Calculated properties

Calculations on BiRh2Te3 [P21] with r2SCAN yield a magnetization M of 0.00 Bohr magnetons per atom.
Calculations on AgCuGa2Te2Se2 [C2] with r2SCAN+rVV10 yield a magnetization M of 0.00 Bohr magnetons per atom.
With r2SCAN+rVV10, we obtain for Mo3SbSe5 [Cm] a magnetization M of 0.00 Bohr magnetons per atom.
Calculations on Be2Co4Al2O11 [C2/c] with PBEsol yield a magnetization M of 0.00 Bohr magnetons per atom.
With r2SCAN, we obtain for Pt2MnAl [I4/mmm] a magnetization M of 1.09 Bohr magnetons per atom.
With r2SCAN, we obtain for Mo2PS2 [P6_3/mmc] a magnetization M of 0.00 Bohr magnetons per atom.
Calculations on Bi7As9O24 [P1] with r2SCANh yield a magnetization M of 0.00 Bohr magnetons per atom.
With r2SCAN, we obtain for Pd2Al [I4/mmm] a magnetization M of 0.00 Bohr magnetons per atom.
Calculations on Lu2Hf2O7 [C2/m] with HSE06 yield a magnetization M of 0.00 Bohr magnetons per atom.
With r2SCAN+U+rVV10, we obtain for Tl23Cu8MoBr48 [P1] (remark: the magnetic order is undecided) a magnetization M of 0.04 Bohr magnetons per atom.
Calculations on ThAu2InAl [Pnma] with r2SCAN yield a magnetization M of 0.00 Bohr magnetons per atom.
With r2SCAN, we obtain for CrTi2NbN4 [Cmmm] a magnetization M of 0.00 Bohr magnetons per atom.
Calculations on La2GeSe [I41/amd] with r2SCAN yield a magnetization M of 0.00 Bohr magnetons per atom.
Calculations on Zn15Hf16SnO48 [R3] with HSE06 yield a magnetization M of 0.00 Bohr magnetons per atom.
Calculations on AlTi3N2 [P6_3/mmc] with r2SCAN yield a magnetization M of 0.00 Bohr magnetons per atom.
With HSEsol, we obtain for Pb3Pt2Sn3O16 [P2] a magnetization M of 0.00 Bohr magnetons per atom.
Calculations on LaAcO2S [P3m1] with r2SCAN+rVV10 yield a magnetization M of 0.00 Bohr magnetons per atom.
With r2SCAN+rVV10, we obtain for Li4CuGa2AsS8 [P-42m] a magnetization M of 0.00 Bohr magnetons per atom.
Calculations on ScFe4Si2 [Pnnm] with r2SCAN yield a magnetization M of 0.00 Bohr magnetons per atom.
With r2SCAN+rVV10, we obtain for Ir2SbAsS2 [P2_1] a magnetization M of 0.00 Bohr magnetons per atom.
With r2SCAN, we obtain for ordered BaZr0.125Ti0.875O3 [I4mm] a magnetization M of 0.00 Bohr magnetons per atom.
Calculations on Ga(OH)2F [P-1] with vdW-DF3-opt2 yield a magnetization M of 0.00 Bohr magnetons per atom.
Calculations on Cs4NaSnWO3F9 [Pm] with r2SCAN yield a magnetization M of 0.00 Bohr magnetons per atom.
Calculations on Pb2Sc9N6S2 [P-3m1] with r2SCAN yield a magnetization M of 0.00 Bohr magnetons per atom.